Computed values

According to r²SCAN, a Si DB (Ge, O and Si back bonds) + Br near the interface of HfO₂/SiO₂ with Si₀.₇₅Ge₀.₂₅(001) pseudomorphic to Si (d = 0.6 Å into Si₀.₇₅Ge₀.₂₅, measured from interface 1 (SiO₂ on the upper (001) face of Si₀.₇₅Ge₀.₂₅)) (remark: one site in one model; the site was built around H, so may be tight; a lower structure may be missing; not checked against measurements) has a ΔE(passivation) with Br₂ molecules as the source or sink of atoms, for εF at midgap in Si₀.₇₅Ge₀.₂₅ (negative values exothermic) of -1.98 eV and a passivation reaction energy (negative if exothermic) from HBr, releasing 1/2 H2 (Fermi level at mid-gap of Si0.75Ge0.25) of -1.44 eV.